Task: estimate the r2SCAN result for a Hf vacancy (VHf) in ordered Hf0.5Zr0.5O2 (space group Pc, monoclinic) (an ordered alloy, in its lowest form at each charge) (remark: not checked against measurements).
Answer: lowest of the three principal elastic dipole components, charge -2, Fermi level pinned to the VBM (positive = lattice dilation) -3.2 eV, intermediate principal value of the elastic dipole tensor (positive = expansive) for charge state -2, Fermi level at the VBM 8.5 eV and P1 in the -2 charge state for EF = Ev (elastic dipole principal values ordered P1 ≥ P2 ≥ P3, positive for dilatation of the crystal) 17.2 eV

Task: estimate the PBEsol result for Nb on Co's site in fluorite-type CoSi2 (space group Fm-3m) (remark: not checked against measurements).
Answer: lowest principal elastic dipole moment (positive sign: defect expands the lattice) 3.3 eV, intermediate eigenvalue of the elastic dipole tensor (positive for lattice expansion) 20.8 eV and largest principal value of the elastic dipole tensor (positive for lattice expansion) 20.8 eV

Task: estimate the r2SCAN result for a C atom occupying an O lattice site (CO) in o-hafnium oxide (space group Pca2_1, orthorhombic) (in its lowest form at each charge) (remark: not checked against measurements).
Answer: lowest of the three principal elastic dipole components, charge -2, Fermi level pinned to the VBM (positive = lattice dilation) 5.7 eV, intermediate principal value of the elastic dipole tensor (positive = expansive) for charge state -2, Fermi level at the VBM 14.6 eV and P1 in the -2 charge state for EF = Ev (elastic dipole principal values ordered P1 ≥ P2 ≥ P3, positive for dilatation of the crystal) 15.3 eV

Task: estimate the r2SCAN result for a Bi atom occupying a Si lattice site (BiSi) in β-silicon nitride (space group P6_3/m, hexagonal) (in its lowest form at each charge) (remark: not checked against measurements).
Answer: lowest of the three principal elastic dipole components, charge +1, Fermi level pinned to the VBM (positive = lattice dilation) 19.9 eV, intermediate principal value of the elastic dipole tensor (positive = expansive) for charge state +1, Fermi level at the VBM 22.7 eV and P1 in the +1 charge state for EF = Ev (elastic dipole principal values ordered P1 ≥ P2 ≥ P3, positive for dilatation of the crystal) 23.1 eV

Task: estimate the HSE06 result for a Cu atom occupying an Al lattice site (CuAl) in alpha-alumina (space group R-3c, rhombohedral) (in its lowest form at each charge) (remark: the supercell may bias an open shell's anisotropy; not checked against measurements).
Answer: lowest principal value of the force dipole tensor at defect charge q = 0 (positive when it dilates the crystal) 3.3 eV, middle principal value of the elastic dipole tensor Pij at q = 0 (positive = expands the crystal) 3.7 eV and largest principal value of the elastic dipole tensor in charge state 0 (positive for lattice expansion) 3.7 eV

Q: What does HSE06 give for an O–Mg defect pair (ON–MgGa) in wurtzite gallium nitride (space group P6_3mc, hexagonal) (in its lowest form at each charge) (remark: not checked against measurements)?
A: The lowest principal value of the force dipole tensor at defect charge q = 0 (positive when it dilates the crystal) is 2.0 eV, the middle principal value of the elastic dipole tensor Pij at q = 0 (positive = expands the crystal) is 3.4 eV and the largest principal value of the elastic dipole tensor in charge state 0 (positive for lattice expansion) is 3.5 eV.

Task: estimate the r2SCAN result for a N–C defect pair (N(i)–C(i)) in diamond cubic silicon (in its lowest form at each charge).
Answer: lowest principal value of the force dipole tensor at defect charge q = 0 (positive when it dilates the crystal) -0.5 eV, middle principal value of the elastic dipole tensor Pij at q = 0 (positive = expands the crystal) 6.2 eV and largest principal value of the elastic dipole tensor in charge state 0 (positive for lattice expansion) 24.6 eV

Q: What does PBEsol give for the Ta–vacancy pair (VRh–TaRh) in Rh (rhodium) (space group Fm-3m, cubic) (in the lowest form on its migration path) (remark: a rival form or path lies close; this method missed its lab check)?
A: The lowest principal elastic dipole moment (positive sign: defect expands the lattice) is -4.3 eV, the intermediate eigenvalue of the elastic dipole tensor (positive for lattice expansion) is -2.0 eV and the largest principal value of the elastic dipole tensor (positive for lattice expansion) is -1.9 eV.

Q: What does HSE06 give for interstitial Zn in Si2N2O (space group Cmc21) (in the lowest form on its migration path) (remark: not checked against measurements)?
A: The lowest principal value of the force dipole tensor at defect charge q = 0 (positive when it dilates the crystal) is 8.6 eV, the middle principal value of the elastic dipole tensor Pij at q = 0 (positive = expands the crystal) is 9.9 eV and the largest principal value of the elastic dipole tensor in charge state 0 (positive for lattice expansion) is 12.1 eV.

Task: estimate the DD-r²SCAN result for a C atom occupying an O lattice site (CO) in β-gallium oxide (in its lowest form at each charge) (remark: not checked against measurements).
Answer: lowest of the three principal elastic dipole components, charge +4, Fermi level pinned to the VBM (positive = lattice dilation) 4.6 eV, intermediate principal value of the elastic dipole tensor (positive = expansive) for charge state +4, Fermi level at the VBM 12.6 eV and P1 in the +4 charge state for EF = Ev (elastic dipole principal values ordered P1 ≥ P2 ≥ P3, positive for dilatation of the crystal) 18.5 eV

Task: estimate the r2SCAN result for a vacancy–O defect pair (VSi–OC) in 4H-silicon carbide (in its lowest form at each charge) (remark: not checked against measurements).
Answer: lowest of the three principal elastic dipole components, charge -1, Fermi level pinned to the VBM (positive = lattice dilation) -5.8 eV, intermediate principal value of the elastic dipole tensor (positive = expansive) for charge state -1, Fermi level at the VBM 1.2 eV and P1 in the -1 charge state for EF = Ev (elastic dipole principal values ordered P1 ≥ P2 ≥ P3, positive for dilatation of the crystal) 4.0 eV

Q: What does PBEsol give for a vacancy–C defect pair (VO–CO) in monoclinic zirconia (space group P2_1/c, monoclinic) (in the lowest form on its migration path) (remark: not checked against measurements)?
A: The lowest principal value of the force dipole tensor at defect charge q = 0 (positive when it dilates the crystal) is 2.8 eV, the middle principal value of the elastic dipole tensor Pij at q = 0 (positive = expands the crystal) is 5.3 eV and the largest principal value of the elastic dipole tensor in charge state 0 (positive for lattice expansion) is 8.1 eV.

Q: What does HSE06 give for a vacancy–As defect pair (VGa–AsGa) in ZB gallium arsenide (in its lowest form at each charge)?
A: The lowest of the three principal elastic dipole components, charge -2, Fermi level pinned to the VBM (positive = lattice dilation) is -5.6 eV, the intermediate principal value of the elastic dipole tensor (positive = expansive) for charge state -2, Fermi level at the VBM is -4.5 eV and the P1 in the -2 charge state for EF = Ev (elastic dipole principal values ordered P1 ≥ P2 ≥ P3, positive for dilatation of the crystal) is -3.7 eV.

Task: estimate the HSE06 result for a vacancy–Li defect pair (VN–LiAl) in 2H-aluminum nitride (in its lowest form at each charge) (remark: not checked against measurements).
Answer: lowest of the three principal elastic dipole components, charge +1, Fermi level pinned to the VBM (positive = lattice dilation) 8.5 eV, intermediate principal value of the elastic dipole tensor (positive = expansive) for charge state +1, Fermi level at the VBM 10.2 eV and P1 in the +1 charge state for EF = Ev (elastic dipole principal values ordered P1 ≥ P2 ≥ P3, positive for dilatation of the crystal) 13.3 eV

Task: estimate the HSE06 result for N on P's site next to interstitial H in zinc-blende InP (space group F-43m) (in its lowest form at each charge).
Answer: lowest of the three principal elastic dipole components, charge +1, Fermi level pinned to the VBM (positive = lattice dilation) -4.7 eV, intermediate principal value of the elastic dipole tensor (positive = expansive) for charge state +1, Fermi level at the VBM -4.7 eV and P1 in the +1 charge state for EF = Ev (elastic dipole principal values ordered P1 ≥ P2 ≥ P3, positive for dilatation of the crystal) 3.7 eV

Q: What does HSEsol give for a H–vacancy defect pair (H(i)–V(Ca)) in CaF2 (calcium fluoride) (space group Fm-3m, cubic) (in its lowest form at each charge) (remark: not checked against measurements)?
A: The lowest of the three principal elastic dipole components, charge -1, Fermi level pinned to the VBM (positive = lattice dilation) is 3.3 eV, the intermediate principal value of the elastic dipole tensor (positive = expansive) for charge state -1, Fermi level at the VBM is 6.2 eV and the P1 in the -1 charge state for EF = Ev (elastic dipole principal values ordered P1 ≥ P2 ≥ P3, positive for dilatation of the crystal) is 6.6 eV.